{"compound": "GaSrK3", "space_group": "P-3m1", "method": "r2SCAN meta-GGA", "magnetization M [μB per atom]": 0.00}
{"compound": "CuCd4PS3", "space_group": "P3m1", "method": "HSE06 hybrid DFT", "magnetization M [μB per atom]": 0.00}
{"compound": "CaLiF3", "space_group": "Pm-3m", "method": "r2SCAN meta-GGA", "magnetization M [μB per atom]": 0.00}
{"compound": "Au2Y3", "space_group": "P4/mbm", "method": "DFT-LDA", "magnetization M [μB per atom]": 0.00}
{"compound": "Mg2ZnTeO6", "space_group": "P-1", "method": "r2SCAN meta-GGA", "magnetization M [μB per atom]": 0.00}
{"compound": "Li3O2H2I", "space_group": "Pmmn", "method": "r²SCAN+rVV10", "magnetization M [μB per atom]": 0.00}
{"compound": "YCl3", "space_group": "C2/m", "method": "r²SCAN+D4", "magnetization M [μB per atom]": 0.00}
{"compound": "Ga2S3", "space_group": "R-3m", "method": "r²SCAN+D4", "magnetization M [μB per atom]": 0.00}